| compound | space group | case | theory | remark | result | experimental value |
|---|---|---|---|---|---|---|
| Li3Ir | Fm-3m | - | DFT-LDA | - | enthalpy of formation 0.07 eV atom⁻¹ | - |
| hexagonal Bi2FeHf6 | P-62m | - | r²SCAN | - | volume 21.4 Å³ per atom | - |
| hexagonal SnTi | P63/mmc | spin-paired calculation | r²SCAN | - | mass density 6.22 g/cm^3; E_coh 4.12 eV atom⁻¹; density of states at the Fermi level 0.45 per eV per atom | - |
| FeIr7 | Fm-3m | - | r²SCAN | - | mass density 20.73 g/cm^3; signed distance to the hull of all other phases (positive above) -21 meV/atom; E_coh 6.89 eV atom⁻¹; density of states at the Fermi level 0.73 per eV per atom | - |
| tetragonal CdPdZr4 | P4/mmm | - | r²SCAN | - | volume 21.3 Å³ per atom | - |
| triclinic niobium pentoxide | P1 | - | r²SCAN | without LO-TO splitting | highest-frequency Γ mode without LO–TO splitting 1012 1/cm | Nb2O5 (H, P2/m): highest zone-centre phonon = 995 cm⁻¹ (298 K) |
| monoclinic AlCa2Pt2 | C2/c | wavelength: 633, thickness: 10 | GGA-PBEsol | - | mean absorption cross section per unit volume of a small sphere in water at wavelengths from 700 to 1350 nm 5.4 μm² per μm³; imaginary part of the interband dielectric function averaged over 800–2500 nm 38.8 | - |
| orthorhombic PtSSi | Pmn21 | - | r²SCAN | - | magnetic moment per atom 0.00 μB per atom | - |
| monoclinic antimony oxysulfide | P21/m | - | optB86b-vdW | - | enthalpy of formation -0.65 eV atom⁻¹ | - |
| Nb2OCl7 | Fmm2 | - | r²SCAN+rVV10 | - | volume 29.4 Å³ per atom | - |
| Ti2O3(C2O4) | P-1 | - | r²SCAN+D4 | - | magnetic moment per atom 0.00 μB per atom | - |
| orthorhombic Al8Ir2OsTh2Ti | Cmcm | - | r²SCAN | - | enthalpy of formation -0.75 eV atom⁻¹ | - |
| orthorhombic Au2BrF | Cmm2 | - | HSE | - | computed lowest direct bandgap 1.86 eV | - |
| monoclinic BaSi3 | C2/m | - | r²SCAN+rVV10 | - | enthalpy of formation -0.17 eV atom⁻¹ | - |
| Hg4SiS6 | Cc | - | r²SCAN+rVV10 with independent particles and HSE06's gap, where absorption reaches 1 per μm | - | photon energy at which the absorption coefficient reaches 1 μm⁻¹ 1.33 eV | - |
| trigonal Cd2Cl2Se | P3m1 | - | r²SCAN+rVV10 | - | magnetic moment per atom 0.00 μB per atom | - |